We ran rev-vdW-DF2//r2SCAN+rVV10 on the reaction [C2H3O2]* + Mo(MeCp)(CO)2(NO) → [C2H3O2]Mo(MeCp)(CO)(NO)* + CO (Mo(MeCp)(CO)2(NO) = dicarbonyl(methylcyclopentadienyl)(nitrosyl)molybdenum) at a full inhibitor layer of acetic acid (bound by AcOH + NH2* → C2H3O2* + NH3; 4.3 per nm²) on non-crystalline Si$_{3}$N$_{4}$ with 4.3 surface NH$_{2}$ and 4.3 surface NH per square nanometer (slab cell with a surface area of 1.16 nm²) (remark: not checked against measurements; an unconfirmed saddle; its edge-sharing tetrahedra may be unusually reactive; one patch of a glass that a learned potential made; the slab has a lower form) and found that its transition-state energy (relative to the separated reactants) is 1.16 eV and its activation barrier (from the adsorbed state) is 1.91 eV.
We ran rev-vdW-DF2//r2SCAN+rVV10 on the reaction O-[C3H9Si]* + Hf(NO3)4 → O-Hf(NO3)3* + [C3H9Si]NO3 at a full inhibitor layer of (dimethylamino)trimethylsilane (bound by SiMe3(NMe2) + H* → SiC3H9* + C2H7N; 2.8 per nm²) on amorphous SiO$_{2}$ surface with an OH density of 4.1 nm⁻² (slab cell with a surface area of 1.45 nm²) (remark: not checked against measurements; one patch of a glass that a learned potential made; the slab has a lower form) and found that its transition-state energy (relative to the separated reactants) is 1.52 eV, its activation barrier (from the adsorbed state) is 2.09 eV, its reaction energy (from the separated reactants to the adsorbed products) is 0.78 eV and its reaction energy (from the separated reactants to the separated products) is 0.18 eV.
We ran r2SCAN+rVV10 on the reaction Ru(EtCp)2 → C14H17Ru* + H* (by C-H scission; Ru(EtCp)2 = bis(ethylcyclopentadienyl)ruthenium) at a full inhibitor layer of (dimethylamino)trimethylsilane (bound by SiMe3(NMe2) → SiC5H14N* + ½ H2; 1.9 per nm²), less one molecule per cell, on bare ruthenium(0001) (slab cell with a surface area of 1.57 nm²) (remark: not checked against measurements; an unconfirmed saddle) and found that its transition-state energy (relative to the separated reactants) is -1.06 eV and its shift of the transition-state energy by the inhibitor (inhibited less uninhibited surface, each at its best site) is 1.23 eV.
We ran rev-vdW-DF2//r2SCAN+rVV10 on the reaction MoCl5 → MoCl4* + Cl* at a full inhibitor layer of butylphosphonic acid (bound by BuPO3H2 + OH* → PC4H10O3* + H2O; 3.4 per nm²), less one molecule per cell, on amorphous TiO2 with 4.1 OH per nm² (1.46 nm² cell) (remark: not checked against measurements; from a constrained structure, not a true saddle; one patch of a glass that a learned potential made; the reference layer relaxed to a lower form) and found that its transition-state energy (relative to the separated reactants) is 0.25 eV, its activation barrier (from the adsorbed state) is 1.33 eV and its shift of the transition-state energy by the inhibitor (inhibited less uninhibited surface, each at its best site) is 1.36 eV.
We ran HSE06-D3(BJ)//r2SCAN+rVV10 on the reaction RuCpEt(CO)2 → Ru(C5H5)Et(CO)* + CO (RuCpEt(CO)2 = dicarbonyl(cyclopentadienyl)(ethyl)ruthenium) on amorphous Al$_{2}$O$_{3}$ surface with an OH density of 7.2 nm⁻² (slab cell with a surface area of 1.11 nm²) (remark: r2SCAN+rVV10 missed its lab check on barriers; one patch of a glass that a learned potential made; the slab has a lower form) and found that its transition-state energy (relative to the separated reactants) is 1.15 eV.
We ran optB88-vdW//r2SCAN+rVV10 on the reaction Mo(CO)6 → Mo(CO)5* + CO* at a full inhibitor layer of 1-octanethiol (bound by OctSH → C8H17S* + ½ H2; 5.9 per nm²) on bare molybdenum(110) (slab cell with a surface area of 1.54 nm²) (remark: not checked against measurements; the inhibitors move aside, over an unknown barrier; the top may be a constrained point on the way into the layer) and found that its transition-state energy (relative to the separated reactants) is 6.22 eV and its shift of the transition-state energy by the inhibitor (inhibited less uninhibited surface, each at its best site) is 10.54 eV.
When the reaction Ta(NMe2)5 → C10H29N5Ta* + H* (by C-H scission; Ta(NMe2)5 = pentakis(dimethylamido)tantalum) at a full inhibitor layer of acetylacetone (enol) (bound by Hacac → C5H7O2* + ½ H2; 2.7 per nm²) on bare Cu(111) (1.48 nm² cell) is calculated with rev-vdW-DF2//r2SCAN+rVV10 (remark: not checked against measurements; an unconfirmed saddle; the inhibitors move aside, over an unknown barrier), the transition-state energy (relative to the separated reactants) is 0.97 eV, the activation barrier (from the adsorbed state) is 1.54 eV and the shift of the transition-state energy by the inhibitor (inhibited less uninhibited surface, each at its best site) is 1.31 eV.
When the reaction [C2H5O]* + MoCl5 → Cl* + [C2H5O]MoCl4 at a full inhibitor layer of ethanol (bound by EtOH + OH* → C2H5O* + H2O; 4.7 per nm²), less one molecule per cell, on amorphous Ta$_{2}$O$_{5}$ surface with an OH density of 4.7 nm⁻² (slab cell with a surface area of 1.27 nm²) is calculated with r2SCAN+rVV10 (remark: not checked against measurements; from a constrained structure, not a true saddle; one patch of a glass that a learned potential made; the slab has a lower form; the top may be a constrained point on the way into the layer), the transition-state energy (relative to the separated reactants) is -0.42 eV.
When the reaction Si-C + H2 → Si-H + H-C of one molecule with one Si-C bond in amorphous SiBCN with 8 at.% H (Si$_{28}$B$_{24}$N$_{54}$C$_{8}$H$_{10}$ model) (search over bonds of this kind, lowest result) is calculated with r2SCAN on r2SCAN+rVV10 geometries (remark: barely checked against measurements; the glass is a bond-switching model; this glass's gap and easiest reactions may be those of defects; probably about 0.2 eV too low, to judge by coupled cluster on molecules; the attacked bond doesn't fully break), the transition-state energy (relative to the free gas and the empty glass) is 0.91 eV.
When the reaction MoF6 → MoF6* (between the inhibitors) at a full inhibitor layer of butanethiol (bound by BuSH → C4H9S* + ½ H2; 5.6 per nm²), less one molecule per cell, on bare TiN(100) (1.78 nm² cell) is calculated with optB88-vdW//r2SCAN+rVV10 (remark: not checked against measurements; the inhibitors move aside, over an unknown barrier; the reference layer relaxed to a lower form; the top may be a constrained point on the way into the layer), the transition-state energy (relative to the separated reactants) is -0.96 eV.
When the etch step (*Si)3SiH + I(g) → (*Si)3Si• + HI(g) (I• taking H) on hydrogen-terminated silicon (111) with one Si-H bond per top-layer atom (1.15 nm² slab model) is calculated with RPBE//r2SCAN+rVV10 (remark: r2SCAN+rVV10 missed its lab check on barriers; semilocal DFT tends to lower or remove radicals' barriers; the saddle may be that of another motion; without the halogen atom's spin-orbit coupling), the transition-state energy (relative to the separated reactants) is 0.10 eV.
We ran rev-vdW-DF2//r2SCAN+rVV10 on the reaction [C4H7O]* + Ru(tmm)(CO)3 → [C4H7O]Ru(tmm)(CO)2* + CO (Ru(tmm)(CO)3 = tricarbonyl(trimethylenemethane)ruthenium) at a full inhibitor layer of butanal (bound by butanal → C4H7O* + H*; 3.8 per nm²), less one molecule per cell, on bare C54-TiSi$_{2}$(001) slab (slab cell with a surface area of 1.57 nm²) (remark: not checked against measurements; a spectator ligand has slipped on or left its metal; the slab has a lower form) and found that its transition-state energy (relative to the separated reactants) is 1.05 eV, its activation barrier (from the adsorbed state) is 1.65 eV and its reaction energy (from the separated reactants to the adsorbed products) is 1.01 eV.
We ran PBE0-D3(BJ) on r2SCAN+rVV10 geometries on the reaction Hf-O + H2 → Hf-H + H-O of one molecule with one Hf-O bond in a-HfSiO$_{4}$ (one site selected for a low-lying transition state and product, d(Hf–O) = 1.94 Å, ∠Hf–O–Hf = 122°, attacked Hf with 7 O neighbors, leaving O with 2 Hf) (remark: barely checked against measurements; a learned potential made the glass; other bonds change too; probably about 0.2 eV too low, to judge by coupled cluster on molecules; the search is unsure in glasses with a metal; the attacked bond doesn't fully break) and found that its transition-state energy (relative to the free gas and the empty glass) is 0.98 eV and its activation barrier (from the molecule's lowest state beside the bond) is 0.63 eV.
We ran optB88-vdW//r2SCAN+rVV10 on the reaction O-H* + Ru(tmm)(CO)3 → O-Ru(CO)3(tmm·H)* (Ru(tmm)(CO)3 = tricarbonyl(trimethylenemethane)ruthenium) at a full inhibitor layer of 3-hexyne (bound by hexyne + H* → C6H11*; 2.8 per nm²) on OH-covered Cu$_{2}$O(100) (5.6 bridging OH per nm²), a model for native Cu oxide (slab cell with a surface area of 1.43 nm²) (remark: not checked against measurements) and found that its transition-state energy (relative to the separated reactants) is 2.38 eV, its activation barrier (from the adsorbed state) is 3.04 eV, its shift of the transition-state energy by the inhibitor (inhibited less uninhibited surface, each at its best site) is 2.21 eV and its reaction energy (from the separated reactants to the adsorbed products) is 1.55 eV.
We ran PBE0-D3(BJ) on r2SCAN+rVV10 geometries on the reaction Si-H + H2O → Si-OH + H2 of one molecule with one Si-H bond in Si$_{44}$N$_{62}$H$_{26}$ model of a-SiN:H with 20% hydrogen content (one 1.48 Å bond taken as typical, bond lengths at the attacked Si: 1.48 Å to H and 1.73, 1.74, 1.81 Å to N, outgoing H attached to 1 Si) (remark: barely checked against measurements; the glass is a bond-switching model; probably about 0.2 eV too low, to judge by coupled cluster on molecules) and found that its transition-state energy (relative to the free gas and the empty glass) is 1.69 eV and its activation barrier (from the molecule's lowest state beside the bond) is 2.33 eV.
We ran ωB97M-V//r2SCAN+rVV10 on the reaction O-H* + Ru(EtCp)2 → O-Ru(EtCp)* + EtCpH (Ru(EtCp)2 = bis(ethylcyclopentadienyl)ruthenium) at a full inhibitor layer of ethanol (bound by EtOH + OH* → C2H5O* + H2O; 4.5 per nm²), less one molecule per cell, on monoclinic ZrO$_{2}$($\bar{1}$11), hydroxylated (4.5 bridging OH per nm²) (slab cell with a surface area of 1.33 nm²) (remark: not checked against measurements) and found that its transition-state energy (relative to the separated reactants) is 1.74 eV, its activation barrier (from the adsorbed state) is 2.80 eV, its shift of the transition-state energy by the inhibitor (inhibited less uninhibited surface, each at its best site) is 0.73 eV, its reaction energy (from the separated reactants to the adsorbed products) is 1.14 eV and its reaction energy (from the separated reactants to the separated products) is 2.15 eV.
We ran rev-vdW-DF2 on r2SCAN+rVV10 geometries on the reaction Si-CH3 + H2O → Si-OH + CH4 of one molecule with one Si-CH3 bond in hydrogenated amorphous SiCN with 39 atomic percent hydrogen (simulated as Si$_{36}$N$_{22}$C$_{28}$H$_{54}$) (single typical site: bond length 1.87 Å, Si under attack with 2 N and 2 C neighbors, departing C with 3 H and 1 Si neighbors and angles to the bond of 110°, 111° and 113°) (remark: barely checked against measurements; the glass is a bond-switching model; probably about 0.2 eV too low, to judge by coupled cluster on molecules) and found that its transition-state energy (relative to the free gas and the empty glass) is 1.79 eV and its activation barrier (from the molecule's lowest state beside the bond) is 2.38 eV.
When the reaction [C4H10O3P]H* + MoO2Cl2 → [C4H10O3P]MoOCl2(OH)* at a full inhibitor layer of butylphosphonic acid (bound by BuPO3H2 → PC4H10O3* + ½ H2; 5.4 per nm²) on bare tungsten(110) (slab cell with a surface area of 1.48 nm²) is calculated with rev-vdW-DF2//r2SCAN+rVV10 (remark: not checked against measurements), the transition-state energy (relative to the separated reactants) is 0.03 eV and the reaction energy (from the separated reactants to the adsorbed products) is -0.18 eV.
We ran r2SCAN+rVV10 on the reaction Si-O + HBr → Si-Br + H-O of one molecule with one Si-O bond in amorphous carbon-doped silicon oxide (SiCOH) with a methyl/Si molar ratio of unity (represented by Si$_{22}$C$_{22}$O$_{33}$H$_{66}$) (search over bonds of this kind, lowest result) (remark: barely checked against measurements; the glass is a bond-switching model; probably about 0.2 eV too low, to judge by coupled cluster on molecules) and found that its transition-state energy (relative to the free gas and the empty glass) is 0.77 eV.
We ran RPBE//r2SCAN+rVV10 on the reaction BuPO3H2 → O2P(OH)Bu* + H* (by O-H scission, on the surface's metal atoms; BuPO3H2 = butylphosphonic acid) on bare cubic TaN(100), distorted (1.54 nm² cell) (remark: r2SCAN+rVV10 missed its lab check on barriers; a structure isn't fully relaxed; its electronic state is in doubt; the ideal slab's distortion is peculiar to this cell) and found that its transition-state energy (relative to the separated reactants) is 0.15 eV.
When the reaction Si-H + H2O → Si-OH + H2 of one molecule with one Si-H bond in hydrogenated a-SiC containing 42 atom % H (Si$_{40}$C$_{44}$H$_{60}$ supercell) (mean of representative bonds, n = 3) is calculated with r2SCAN on r2SCAN+rVV10 geometries (remark: barely checked against measurements; the glass is a bond-switching model; probably about 0.2 eV too low, to judge by coupled cluster on molecules), the transition-state energy (relative to the free gas and the empty glass) is 2.24 eV and the activation barrier (from the molecule's lowest state beside the bond) is 2.33 eV.
We ran rev-vdW-DF2//r2SCAN+rVV10 on the reaction [C6H5N]H* + HfCl4 → [C6H5N]HfCl3* + HCl at a full inhibitor layer of aniline (bound by aniline → C6H6N* + ½ H2; 2.0 per nm²) on bare cobalt(0001) (slab cell with a surface area of 1.47 nm²) (remark: not checked against measurements; from a constrained structure, not a true saddle; the true top may be higher) and found that its transition-state energy (relative to the separated reactants) is -0.49 eV and its activation barrier (from the adsorbed state) is 1.30 eV.
When the reaction [C4H9O3P]H* + Hf(OtBu)4 → [C4H9O3P]Hf(OtBu)3* + tBuOH (Hf(OtBu)4 = tetrakis(tert-butoxo)hafnium) at a full inhibitor layer of butylphosphonic acid (bound by BuPO3H2 + OH* → PC4H10O3* + H2O; 3.3 per nm²), less one molecule per cell, on amorphous HfO2 with 6.7 OH per nm² (1.19 nm² cell) is calculated with ωB97M-V//r2SCAN+rVV10 (remark: not checked against measurements; one patch of a glass that a learned potential made), the transition-state energy (relative to the separated reactants) is -0.71 eV.
When the reaction Si-H + NH3 → Si-NH2 + H2 of one molecule with one Si-H bond in hydrogenated amorphous SiCN with 21 atomic percent hydrogen (simulated as Si$_{46}$N$_{32}$C$_{26}$H$_{28}$) (one typical bond, r(Si–H) = 1.47 Å, CN(attacked Si) = 1 H + 2 N + 1 C, CN(leaving H) = 1 Si) is calculated with rev-vdW-DF2 on r2SCAN+rVV10 geometries (remark: barely checked against measurements; the glass is a bond-switching model; other bonds change too; this glass's gap and easiest reactions may be those of defects; probably about 0.2 eV too low, to judge by coupled cluster on molecules; the highest of 2 saddles), the transition-state energy (relative to the free gas and the empty glass) is 2.06 eV and the activation barrier (from the molecule's lowest state beside the bond) is 1.65 eV.